{"formula": "Cd2Be", "sg": "C2/c", "xc": "GGA-PBEsol", "mean distance from Be to its 12 nearest neighbours [Å]": 2.922, "mean distance from Cd to its 12 nearest neighbours [Å]": 2.975}